With DFT-LDA, we obtain for Zr-doped SrTiO₃ perovskite (1 Zr replacing Ti per 4 f.u.) ((001) film at -2% biaxial strain, space group P4, pseudocubic axes a ≤ b) (remark: the same calculation in r2SCAN+rVV10 missed its lab check; for one orientation of the dopants; the cell is polar, so this may be a frozen ferroelectric's response; r2SCAN+rVV10 missed a lab check of how strain shifts anatase's soft mode; omits the quantum motion that keeps real SrTiO3 non-polar) a soft-mode frequency along a of 128 cm-1, a soft-mode frequency along b of 128 cm-1, a soft-mode frequency along c of 181 cm-1, a soft-mode share of the ionic permittivity along a of 0.52, a soft-mode share of the ionic permittivity along b of 0.52 and a soft-mode share of the ionic permittivity along c of 0.27.
Calculations on Ti-site co-substituted SrTiO₃ perovskite (1 Y + 1 Nb, 4-f.u. cell) (lowest arrangement found, stress-free, space group P1, pseudocubic axes a ≤ b ≤ c) with r2SCAN+rVV10 (remark: this method missed its lab check; the cell is polar, so this may be a frozen ferroelectric's response; omits the quantum motion that keeps real SrTiO3 non-polar) yield a soft-mode frequency along a of 231 cm-1, a soft-mode frequency along b of 92 cm-1, a soft-mode frequency along c of 72 cm-1, a soft-mode share of the ionic permittivity along a of 0.20, a soft-mode share of the ionic permittivity along b of 0.15 and a soft-mode share of the ionic permittivity along c of 0.16.
With GGA-PBEsol, we obtain for a rutile cell of 8 TiO₂ formula units in which 1 Sc and 1 Ta occupy Ti sites (lowest arrangement found, stress-free, space group P1, the ideal rutile cell's axes a ≤ b) (remark: the same calculation in r2SCAN+rVV10 missed its lab check; functionals give different space groups; the cell is polar, so this may be a frozen ferroelectric's response; undoped rutile TiO2 comes out much too soft) a soft-mode frequency along a of 47 cm-1, a soft-mode frequency along b of 48 cm-1, a soft-mode frequency along c of 85 cm-1, a soft-mode share of the ionic permittivity along a of 0.44, a soft-mode share of the ionic permittivity along b of 0.23 and a soft-mode share of the ionic permittivity along c of 0.26.
Calculations on perovskite SrSnO3 ((001) film at +3% biaxial strain, space group Pnma, pseudocubic axes a ≤ b) with DFT-LDA (remark: the same calculation in r2SCAN+rVV10 missed its lab check; r2SCAN+rVV10 missed a lab check of how strain shifts anatase's soft mode) yield a soft-mode frequency along a of 147 cm-1, a soft-mode frequency along b of 147 cm-1, a soft-mode frequency along c of 133 cm-1, a soft-mode share of the ionic permittivity along a of 0.16, a soft-mode share of the ionic permittivity along b of 0.16 and a soft-mode share of the ionic permittivity along c of 0.44.
With DFT-LDA, we obtain for rutile TiO2 with 1 Ga for Ti and 1 Ta for Ti in 16 formula units (lowest arrangement found, stress-free, space group Fmmm, the ideal rutile cell's axes a ≤ b) (remark: the same calculation in r2SCAN+rVV10 missed its lab check; undoped rutile TiO2 comes out much too soft) a soft-mode frequency along a of 64 cm-1, a soft-mode frequency along b of 64 cm-1, a soft-mode frequency along c of 75 cm-1, a soft-mode share of the ionic permittivity along a of 0.21, a soft-mode share of the ionic permittivity along b of 0.21 and a soft-mode share of the ionic permittivity along c of 0.25.
With GGA-PBEsol, we obtain for Cd-doped SrTiO₃ perovskite (1 Cd replacing Sr per 8 f.u.) (stress-free, space group C2, pseudocubic axes a ≤ b ≤ c) (remark: the same calculation in r2SCAN+rVV10 missed its lab check; functionals disagree on whether it's polar; the cell is polar, so this may be a frozen ferroelectric's response; omits the quantum motion that keeps real SrTiO3 non-polar) a soft-mode frequency along a of 55 cm-1, a soft-mode frequency along b of 75 cm-1, a soft-mode frequency along c of 75 cm-1, a soft-mode share of the ionic permittivity along a of 0.63, a soft-mode share of the ionic permittivity along b of 0.11 and a soft-mode share of the ionic permittivity along c of 0.11.
With GGA-PBEsol, we obtain for the rock-salt phase of MgO ((001) film at -1% biaxial strain, space group I4/mmm, pseudocubic axes a ≤ b) (remark: the same calculation in r2SCAN+rVV10 missed its lab check; r2SCAN+rVV10 missed a lab check of how strain shifts anatase's soft mode) a soft-mode frequency along a of 423 cm-1, a soft-mode frequency along b of 423 cm-1, a soft-mode frequency along c of 366 cm-1, a soft-mode share of the ionic permittivity along a of 1, a soft-mode share of the ionic permittivity along b of 1 and a soft-mode share of the ionic permittivity along c of 1.
Calculations on the rock-salt phase of MgO ((001) film clamped to the lattice of TiN, space group I4/mmm, pseudocubic axes a ≤ b) with DFT-LDA (remark: the same calculation in r2SCAN+rVV10 missed its lab check; functionals give different space groups; r2SCAN+rVV10 missed a lab check of how strain shifts anatase's soft mode) yield a soft-mode frequency along a of 405 cm-1, a soft-mode frequency along b of 405 cm-1, a soft-mode frequency along c of 421 cm-1, a soft-mode share of the ionic permittivity along a of 1, a soft-mode share of the ionic permittivity along b of 1 and a soft-mode share of the ionic permittivity along c of 1.
With DFT-LDA, we obtain for rutile TiO₂ with 2 Y_Ti and 1 V_O per 8-f.u. cell (lowest arrangement found, (110) film at -2% biaxial strain, space group P1, the ideal rutile cell's axes a ≤ b) (remark: the same calculation in r2SCAN+rVV10 missed its lab check; for one orientation of the dopants; the cell is polar, so this may be a frozen ferroelectric's response; r2SCAN+rVV10 missed a lab check of how strain shifts anatase's soft mode; undoped rutile TiO2 comes out much too soft) a soft-mode frequency along a of 31 cm-1, a soft-mode frequency along b of 263 cm-1, a soft-mode frequency along c of 61 cm-1, a soft-mode share of the ionic permittivity along a of 0.26, a soft-mode share of the ionic permittivity along b of 0.12 and a soft-mode share of the ionic permittivity along c of 0.11.
Calculations on Sc-doped rutile TiO₂ (3 Sc on Ti sites and 1 on interstitial sites per 16 f.u.) (lowest arrangement found, stress-free, space group P1, the ideal rutile cell's axes a ≤ b) with r2SCAN+rVV10 (remark: this method missed its lab check; the rutile cell can't hold a distortion that may lower it; undoped rutile TiO2 comes out much too soft) yield a soft-mode frequency along a of 174 cm-1, a soft-mode frequency along b of 122 cm-1, a soft-mode frequency along c of 273 cm-1, a soft-mode share of the ionic permittivity along a of 0.19, a soft-mode share of the ionic permittivity along b of 0.11 and a soft-mode share of the ionic permittivity along c of 0.10.
Calculations on perovskite SrTiO3 with 2 La for Sr and 2 Al for Ti in 8 formula units (one quasi-random cell, stress-free, space group Amm2, pseudocubic axes a ≤ b ≤ c) with DFT-LDA (remark: the same calculation in r2SCAN+rVV10 missed its lab check; functionals disagree on whether it's polar; omits the quantum motion that keeps real SrTiO3 non-polar) yield a soft-mode frequency along a of 79 cm-1, a soft-mode frequency along b of 103 cm-1, a soft-mode frequency along c of 103 cm-1, a soft-mode share of the ionic permittivity along a of 0.77, a soft-mode share of the ionic permittivity along b of 0.13 and a soft-mode share of the ionic permittivity along c of 0.13.
Calculations on LaYbO₃ in its perovskite form (stress-free, space group Pnma, pseudocubic axes a ≤ b ≤ c) with r2SCAN+rVV10 (remark: this method missed its lab check) yield a soft-mode frequency along a of 129 cm-1, a soft-mode frequency along b of 129 cm-1, a soft-mode frequency along c of 87 cm-1, a soft-mode share of the ionic permittivity along a of 0.21, a soft-mode share of the ionic permittivity along b of 0.21 and a soft-mode share of the ionic permittivity along c of 0.44.
Calculations on a (001) superlattice of anatase TiO2 and SnO2 (1 and 1 cation planes in turn, stress-free, space group I-4m2, the ideal anatase cell's axes a ≤ b) with r2SCAN+rVV10 (remark: this method missed its lab check) yield a soft-mode frequency along a of 107 cm-1, a soft-mode frequency along b of 107 cm-1, a soft-mode frequency along c of 332 cm-1, a soft-mode share of the ionic permittivity along a of 0.36, a soft-mode share of the ionic permittivity along b of 0.36 and a soft-mode share of the ionic permittivity along c of 0.24.
Calculations on rutile TiO2 with 2 Al for Ti and 1 O vacancy in 8 formula units (lowest arrangement found, (110) film at +1% biaxial strain, space group Cm, the ideal rutile cell's axes a ≤ b) with r2SCAN+rVV10 (remark: this method missed its lab check; r2SCAN+rVV10 missed a lab check of how strain shifts anatase's soft mode; undoped rutile TiO2 comes out much too soft) yield a soft-mode frequency along a of 245 cm-1, a soft-mode frequency along b of 245 cm-1, a soft-mode frequency along c of 113 cm-1, a soft-mode share of the ionic permittivity along a of 0.13, a soft-mode share of the ionic permittivity along b of 0.13 and a soft-mode share of the ionic permittivity along c of 0.77.
With DFT-LDA, we obtain for a (101)-oriented TiO₂/HfO₂ superlattice in the rutile structure (1 and 1 cation planes in turn, stress-free, space group Pc, the ideal rutile cell's axes) (remark: the same calculation in r2SCAN+rVV10 missed its lab check; the cell is polar, so this may be a frozen ferroelectric's response; undoped rutile TiO2 comes out much too soft) a soft-mode frequency along a of 196 cm-1, a soft-mode frequency along b of 129 cm-1, a soft-mode frequency along c of 226 cm-1, a soft-mode share of the ionic permittivity along a of 0.71, a soft-mode share of the ionic permittivity along b of 0.25 and a soft-mode share of the ionic permittivity along c of 0.25.
With DFT-LDA, we obtain for Ca-doped BaTiO₃ perovskite (6 Ca replacing Ba per 8 f.u.) (one quasi-random cell, stress-free, space group P42mc, pseudocubic axes a ≤ b ≤ c) (remark: the same calculation in r2SCAN+rVV10 missed its lab check; the perovskite cell's tilts and polarity may come from its cation order; the cell is polar, so this may be a frozen ferroelectric's response) a soft-mode frequency along a of 86 cm-1, a soft-mode frequency along b of 86 cm-1, a soft-mode frequency along c of 102 cm-1, a soft-mode share of the ionic permittivity along a of 0.59, a soft-mode share of the ionic permittivity along b of 0.59 and a soft-mode share of the ionic permittivity along c of 0.29.
Calculations on perovskite SrTiO3 with 2 Ta for Ti and 1 Sr vacancy in 8 formula units (lowest arrangement found, stress-free, space group P2, pseudocubic axes a ≤ b ≤ c) with DFT-LDA (remark: the same calculation in r2SCAN+rVV10 missed its lab check; the cell is polar, so this may be a frozen ferroelectric's response; omits the quantum motion that keeps real SrTiO3 non-polar) yield a soft-mode frequency along a of 86 cm-1, a soft-mode frequency along b of 115 cm-1, a soft-mode frequency along c of 156 cm-1, a soft-mode share of the ionic permittivity along a of 0.28, a soft-mode share of the ionic permittivity along b of 0.16 and a soft-mode share of the ionic permittivity along c of 0.12.
Calculations on perovskite CaTiO3 with 2 La for Ca and 2 Sc for Ti in 8 formula units (one quasi-random cell, stress-free, space group P1, pseudocubic axes a ≤ b ≤ c) with DFT-LDA (remark: the same calculation in r2SCAN+rVV10 missed its lab check; the perovskite cell's tilts and polarity may come from its cation order; functionals disagree on how polar it is; the cell is polar, so this may be a frozen ferroelectric's response) yield a soft-mode frequency along a of 34 cm-1, a soft-mode frequency along b of 117 cm-1, a soft-mode frequency along c of 84 cm-1, a soft-mode share of the ionic permittivity along a of 0.79, a soft-mode share of the ionic permittivity along b of 0.12 and a soft-mode share of the ionic permittivity along c of 0.47.
Calculations on rutile TiO2 with 1 Al for Ti and 1 interstitial Li in 16 formula units (lowest arrangement found, stress-free, space group Cm, the ideal rutile cell's axes a ≤ b) with GGA-PBEsol (remark: the same calculation in r2SCAN+rVV10 missed its lab check; the rutile cell can't hold a distortion that may lower it; undoped rutile TiO2 comes out much too soft) yield a soft-mode frequency along a of 102 cm-1, a soft-mode frequency along b of 83 cm-1, a soft-mode frequency along c of 76 cm-1, a soft-mode share of the ionic permittivity along a of 0.15, a soft-mode share of the ionic permittivity along b of 0.24 and a soft-mode share of the ionic permittivity along c of 0.14.
Calculations on TiO₂:Si (rutile, 1 Si_Ti in 8 f.u.) ((110) film at -2% biaxial strain, space group C2/m, the ideal rutile cell's axes a ≤ b) with r2SCAN+rVV10 (remark: this method missed its lab check; for one orientation of the dopants; r2SCAN+rVV10 missed a lab check of how strain shifts anatase's soft mode; undoped rutile TiO2 comes out much too soft) yield a soft-mode frequency along a of 81 cm-1, a soft-mode frequency along b of 81 cm-1, a soft-mode frequency along c of 252 cm-1, a soft-mode share of the ionic permittivity along a of 0.31, a soft-mode share of the ionic permittivity along b of 0.31 and a soft-mode share of the ionic permittivity along c of 0.22.
Calculations on rutile TiO₂ with 1 Zn_Ti and 1 V_O per 16-f.u. cell (lowest arrangement found, stress-free, space group Cm, the ideal rutile cell's axes a ≤ b) with r2SCAN+rVV10 (remark: this method missed its lab check; the cell is polar, so this may be a frozen ferroelectric's response; undoped rutile TiO2 comes out much too soft) yield a soft-mode frequency along a of 48 cm-1, a soft-mode frequency along b of 48 cm-1, a soft-mode frequency along c of 48 cm-1, a soft-mode share of the ionic permittivity along a of 0.38, a soft-mode share of the ionic permittivity along b of 0.38 and a soft-mode share of the ionic permittivity along c of 0.32.
Calculations on Ruddlesden-Popper Ca4Hf3O10 (stress-free, space group P21/c, the ideal Ruddlesden-Popper cell's axes a ≤ b) with GGA-PBEsol (remark: the same calculation in r2SCAN+rVV10 missed its lab check; the Ruddlesden-Popper cell can't hold tilts that may lower it) yield a soft-mode frequency along a of 174 cm-1, a soft-mode frequency along b of 174 cm-1, a soft-mode frequency along c of 130 cm-1, a soft-mode share of the ionic permittivity along a of 0.15, a soft-mode share of the ionic permittivity along b of 0.15 and a soft-mode share of the ionic permittivity along c of 0.10.
Calculations on a (110)-oriented SrTiO₃/BaTiO₃ perovskite superlattice (3 and 1 cation planes in turn, stress-free, space group Pm, pseudocubic axes a ≤ b) with DFT-LDA (remark: the same calculation in r2SCAN+rVV10 missed its lab check; functionals disagree on how polar it is; the cell is polar, so this may be a frozen ferroelectric's response; omits the quantum motion that keeps real SrTiO3 non-polar) yield a soft-mode frequency along a of 31 cm-1, a soft-mode frequency along b of 31 cm-1, a soft-mode frequency along c of 44 cm-1, a soft-mode share of the ionic permittivity along a of 0.48, a soft-mode share of the ionic permittivity along b of 0.48 and a soft-mode share of the ionic permittivity along c of 0.70.
With DFT-LDA, we obtain for anatase TiO2 with 1 Be for Ti and 2 Sb for Ti in 8 formula units (lowest arrangement found, stress-free, space group P1, the ideal anatase cell's axes a ≤ b) (remark: the same calculation in r2SCAN+rVV10 missed its lab check) a soft-mode frequency along a of 289 cm-1, a soft-mode frequency along b of 131 cm-1, a soft-mode frequency along c of 324 cm-1, a soft-mode share of the ionic permittivity along a of 0.16, a soft-mode share of the ionic permittivity along b of 0.27 and a soft-mode share of the ionic permittivity along c of 0.19.